Simulation summary

compound & symmetry & case & method & remark & isotropic ²⁹Si hyperfine coupling a [MHz] & axial ²⁹Si hyperfine coupling b (A∥ = a + 2b) [MHz] \\
\hline
diamond cubic Si & Fd$\bar{3}$m & cobalt–zinc complex (Co$_{\mathrm{i}}$–Zn$_{\mathrm{Si}}$), charge 0, spin 1/2, about Cs symmetry, nucleus: Si with 4 Si at 2.34 to 2.36 Å, 4.8 Å from the atom with the most spin & PBEsol on HSE06 geometries & the ground state is unsure; may be spin-contaminated; the isotropic part lacks core polarization & 7.78 & 1.67 \\